Pca2₁ Hf0.5Zr0.5O2 with 12.5% Sc on cation sites, compensated by vacancies on 3.12% of O sites, stress-free, one quasi-random Hf14Zr14Sc4O62 cell, uniform polarization reversal with oxygen crossing the cation planes, through Pbcm by LDA (remark: not checked against measurements) => ferroelectric switching barrier 179.7 meV per formula unit, total energy change on polarization reversal with the dopant configuration frozen 17.3 meV per formula unit, c-axis spontaneous polarization, half the polarization change on switching 76.0 μC/cm²
wurtzite GaN (P63mc), Ge on N's site, net spin 3 μB at charge +2 and 2 μB at charge +1, in a metastable form at charge +1 by DD-r2SCAN => ΔQ (+2/+1) 1.76 amu^½ Å, largest single-atom relaxation between charge states +2 and +1 0.10 angstrom
IrAl (Pm-3m), slip by [001] on (110), under 3% compressive strain along the plane's normal, counting the work against that constant stress by RPBE on r2SCAN geometries (remark: not checked against measurements) => γ_usf with in-plane atomic positions held fixed and relaxation along the plane normal 2200 mJ/m²
amorphous oxide of In and Zn in the atomic ratio 2:1, Zn atom (bonded to 4 O at 1.95 to 2.05 Å) (the higher in coupling of 2 such), defect-free, quenched sample 1 by r2SCAN (remark: such values missed their lab check; a learned potential made the glass) => electric quadrupole interaction constant C_Q(⁶⁷Zn) 19.5 MHz, quadrupolar asymmetry parameter η_Q 0.85
electron-attachment-induced fragmentation of vapor-phase GeHI2 into GeI2⁻ and neutral H by r2SCAN-D4//ωB97X-D3(BJ) (remark: not checked against measurements) => E_th (thermochemical, 0 K) -0.35 eV
Ta_4/TiC(100) (clean surface), lowest form found, unreacted with the surface by PBEsol (remark: the same calculation in r2SCAN+rVV10 missed its lab check) => energy gain per atom on clustering of isolated adatoms (positive if clustering is favorable) 1.07 eV, E/atom above the bulk metal 1.51 eV, E_b = (E_slab + n E_atom − E_cluster/slab)/n 7.42 eV, E_frag (2 + 2 atoms, fragments adsorbed) 2.88 eV
product complex of the gas-phase silylation Nb(N(CH3)2)5 + SiH4 → Nb(N(CH3)2)4(SiH3) + HN(CH3)2, singlet by PW6B95-D3(BJ)//ωB97X-D3(BJ) (remark: not checked against measurements) => 298 K enthalpy referenced to the isolated reactants 11.1 kJ mol⁻¹
amorphous In-Ga-Zn oxide (In:Ga:Zn = 2:1:2), Zn atom (bonded to 4 O; 3.78 Å from the defect) at an O vacancy holding one H (charge +1; as H on metal; the missing O was bonded to 3 In and 1 Ga; nearest metals Ga at 1.8 Å, In at 2.4 Å, In at 2.5 Å, In at 2.5 Å and Ga at 3.6 Å) by LAK on r2SCAN geometries (remark: such values missed their lab check; a learned potential made the glass) => electric quadrupole interaction constant C_Q(⁶⁷Zn) 9.0 MHz
CaRhSn2 (Cmcm), r2SCAN structure, axes a < c < b by r2SCAN+SOC => ballistic-limit conductance per cross-sectional area, current crossing the (001) plane 0.367 ×10¹⁵ S/m², ballistic-limit conductance per cross-sectional area, current crossing the (100) plane 0.447 ×10¹⁵ S/m², ballistic-limit conductance per cross-sectional area, current crossing the (010) plane 0.305 ×10¹⁵ S/m², ballistic-limit conductance per cross-sectional area, current crossing the (110) plane 0.434 ×10¹⁵ S/m², ballistic-limit conductance per cross-sectional area, current crossing the (101) plane 0.436 ×10¹⁵ S/m², ballistic-limit conductance per cross-sectional area, current crossing the (011) plane 0.369 ×10¹⁵ S/m²
gaseous SiCpH3, name: (cyclopentadienyl)silane by r2SCAN-D4//ωB97X-D3(BJ) (remark: not checked against measurements) => VIE 8.33 eV, adiabatic ionization energy (AIE) 7.99 eV
(31-43) twin boundary in MoP with the WC structure by r2SCAN (remark: not checked against measurements) => Griffith work of fracture to the crystal's plain, relaxed surfaces 2.71 J m-2, bulk work of separation W_sep for the same planes as the GB 4.51 J m-2
gaseous Mo(allyl)(CO)2⁻, singlet, anion of: (allyl)dicarbonylmolybdenum by B2GP-PLYP-D3(BJ)//ωB97X-D3(BJ) => relative electronic energy of the triplet (singlet = 0) 0.46 eV
orthorhombic Hf0.5Zr0.5O2 thin film between (111)-oriented TiN electrodes, N atom (bonded to 6 Ti at 2.13 to 2.16 Å; 3.0 Å from the defect's centre; 3.5 Å into the electrode from the electrode's outer plane that the polarization points towards) at an N vacancy (3.5 Å into the electrode from the electrode's outer plane that the polarization points towards) in a stack by r2SCAN ΔSCF (remark: atoms' shifts narrowly missed their lab check; one small model of the interface; the stack's own moments are left out) => XPS binding energy of N 1s with respect to the Fermi level, calibrated to a single experimental line 397.14 eV, shift in the nitrogen 1s binding energy from its average in the interior of the electrode in the structure without the defect 0.08 eV
aqueous-phase scission of the germanium–oxygen bond in GeF3-OGe(OH)3 (a molecular model for GeO2) by the HF2⁻ ion, 3 further explicit waters, etchant at 1 mol/L, associative path by PBE0-D3(BJ)/SMD//B3LYP-D4 (remark: this method missed its lab check; no saddle was found, so a constrained structure stands in for it; in ωB97M-V/SMD it lies below a neighboring minimum, so is no barrier from that side) => Gibbs energy of activation for TS1 measured from the separated reactants (Ge-F formation and H transfer, 25 °C) 9.4 kJ mol⁻¹
a free-standing (111) film of 5 cation layers cut from polar orthorhombic (Pca21) ZrO2, polar axis c, with 1 × (F⁻ added on the positive face and H⁺ added on the negative face) per 46 Å² cell by r2SCAN on r2SCAN+rVV10 geometries (remark: not checked against measurements) => specific surface energy (mean of both faces, relative to the crystal and free HF at 0 K) 0.87 J m-2, relative energy (references: bulk monoclinic P21/c and free HF, 0 K) 299.2 meV per cation, E_rel of the parent crystal (reference: bulk monoclinic P21/c) 50.0 meV per cation, E_ads per charge pair put on the faces of the bare film by taking up HF (negative if favourable) -2.719 eV
atomic N adsorbed on Rh(111) precovered with 2.0 CN per nm², 1.01 nm² cell by rev-vdW-DF2 (remark: this method missed its lab check on clean surfaces) => formation energy w.r.t. NH3(g) + H2(g) 0.42 eV, adsorption energy relative to that on the clean surface (positive = destabilized) 0.07 eV
cubic RuAl (Pm-3m), Al-site Hf (Hf_Al) by r2SCAN => relaxation volume in a 216-site supercell 8.0 Å³, minimum interatomic distance between the defect atom and Ru 2.66 angstrom, Bader charge of the Hf defect atom 1.61 e
Nb (Im-3m), C trapped at a vacancy, C next to 6 Nb by RPBE on rescaled r2SCAN geometries (remark: not checked against measurements) => E_b of interstitial C to the vacancy (no ZPE, E_b > 0 for attraction) 0.36 eV, E_b(C–vacancy) for interstitial C (positive = bound, incl. r²SCAN ZPE) 0.37 eV
atomic H adsorbed on Al/Sc-terminated Al3Sc(111) precovered with 10.3 H per nm², 1.16 nm² cell by rev-vdW-DF2 => d_min(H–Al), adsorbate H to surface Al 1.89 angstrom, d_min(H–Sc), adsorbate H to surface Sc 2.06 angstrom
HCO bound to the (001) face of β-Mo2N terminated by both molybdenum and nitrogen by RPBE//rev-vdW-DF2 (remark: the same calculation in rev-vdW-DF2 missed its lab check) => ΔE_f (vs. CH4(g), H2O(g), H2(g)) 1.28 eV
reaction TiCpCl3* → TiCl3* + (Cp)* on Al-terminated γ-TiAl(110) by rev-vdW-DF2 (remark: this method missed its lab check; DFT didn't follow the whole path; the saddle is mainly another motion than the bond's breaking) => activation energy (E_a) relative to the adsorbed reactant state 1.01 eV, transition-state energy referenced to the vapor-phase reactant 0.08 eV
a-SiO2 with a surface OH coverage of 4.1 per nm², reaction [C4H9O3P]H* + Hf(OtBu)4 → [C4H9O3P]Hf(OtBu)3* + tBuOH (Hf(OtBu)4 = tetrakis(tert-butoxo)hafnium) at a full inhibitor layer of butylphosphonic acid (bound by BuPO3H2 + OH* → PC4H10O3* + H2O; 3.4 per nm²), less one molecule per cell,, 1.45 nm² cell by rev-vdW-DF2//r2SCAN+rVV10 (remark: not checked against measurements; a chelated product may be lower; one patch of a glass that a learned potential made; the slab has a lower form) => ΔE_rxn (separated reactants → adsorbed products) -1.72 eV, ΔE_r for non-interacting reactants going to non-interacting products -1.09 eV
diamond-cubic Ge (Fd-3m), Na interstitial (Na_i), charge +1 by PBEsol => distance between Na and its 4 nearest Ge neighbours 2.62 angstrom, d(Na–Ge) for the 5th–10th nearest Ge atoms 2.90 angstrom
Si-terminated bare CoSi2(111) surface (outermost trilayer Si-Co-Si), O atom (bonded to C, and to Si of the surface; one of 2 alike) of intact adsorbed CO2, coverage 0.91 per nm² by PBEsol ΔSCF on r2SCAN+rVV10 geometries (remark: its lab check passed, but had no case like this) => Fermi-referenced O 1s XPS binding energy calibrated to a single measured peak 531.74 eV
one W atom on free-standing monolayer 1H-WS2 with a vacancy of one W and three of its S neighbours (cut from the upper face) by rev-vdW-DF2 on r2SCAN+rVV10 geometries (remark: not checked against measurements; the top is a crossing of two electronic states; assumes that the spin changes freely; leaving the opening costs more; this method shows no barrier at that structure) => out-of-plane diffusion barrier across the sheet from the top side, from the landing site -0.11 eV
c-Si, Se-O pair (Se_Si–O_i), net spin 1 μB at charge +1 and 0 μB at charge 0 by HISS (remark: such values missed their lab check) => full width at half maximum of the emission band at 0 K for electron capture at charge +1 0.05 eV, emission FWHM at 0 K for hole capture in charge state 0 0.02 eV
amorphous In2O3, O atom (bonded to 4 In; 3.12 Å from the defect) at an O vacancy (charge +2; the missing O was bonded to 3 In; nearest metals In at 2.4 Å, In at 2.6 Å, In at 2.8 Å, In at 3.8 Å and In at 3.9 Å) by r2SCAN (remark: not checked against measurements; a learned potential made the glass; without the cell's charged background, about 0.2 eV higher per unit of positive charge; with the core hole its sign may differ) => initial-state contribution to the O 1s binding energy shift from the average over O atoms in the defect-free film 0.00 eV, initial-state ΔBE(O 1s) vs. the same atom without the defect 0.08 eV
amorphous InGaZnO_x (In/Ga/Zn molar ratio 1/2/1), O atom (bonded to 3 Ga; 2.56 Å from the defect) at interstitial H (charge +1; as a hydroxyl; nearest metals Ga at 2.4 Å, Ga at 2.4 Å, Ga at 2.7 Å, Ga at 2.8 Å and Ga at 3.2 Å) by r2SCAN (remark: not checked against measurements; a learned potential made the glass; includes a lasting rearrangement of the glass; without the cell's charged background, about 0.2 eV higher per unit of positive charge; with the core hole its sign may differ) => initial-state contribution to the O 1s binding energy shift from the average over O atoms in the defect-free film -0.18 eV, initial-state ΔBE(O 1s) vs. the same atom without the defect -0.05 eV
amorphous oxide of In and Ga in the atomic ratio 1:2, Ga atom (bonded to 5 O; 3.79 Å from the defect) at an O vacancy holding two H (charge 0; as two H on metals; the missing O was bonded to 4 Ga; nearest metals Ga at 1.6 Å, Ga at 2.1 Å, Ga at 2.3 Å, Ga at 2.3 Å and Ga at 3.2 Å) by r2SCAN (remark: such values missed their lab check; a learned potential made the glass) => ⁷¹Ga quadrupole coupling constant (C_Q) -14.5 MHz, quadrupolar asymmetry parameter η_Q 0.81
AlCl4(ads) on CoAl(110) with Al/Co termination by rev-vdW-DF2 (remark: a bond is so stretched that an adsorbate may be little more than its pieces; some starts fell apart, so it may be short-lived) => d_min(Al–Co), adsorbate Al to surface Co 2.47 angstrom, shortest bond from adsorbate Al to surface Al 2.85 angstrom, d_min(Cl–Co), adsorbate Cl to surface Co 2.31 angstrom, d_min(Cl–Al), adsorbate Cl to surface Al 2.44 angstrom, maximum Al–Cl bond distance in the adsorbate 2.15 angstrom
O interstitial in amorphous In-Ga-O (In:Ga = 1:5), at a site where it rests at charge 0 as a peroxide ion, with O bonded to Ga at 1.85 Å, Ga at 2.34 Å, and O bonded to Ga at 1.96 Å, In at 2.18 Å by DD-PBE0 (remark: a learned potential made the glass; not checked against measurements, and a related check on crystals missed; one site in one model; includes a lasting rearrangement of the glass) => E_CBM - E(0/2-) 2.01 eV, E(0/2-) - E_VBM 2.44 eV
Ag-for-Pt substitution in a freestanding 1T-phase PtS2 monolayer by r2SCAN+rVV10 (remark: not checked against measurements) => formation energy when neutral (from fcc Ag and fcc Pt) 2.80 eV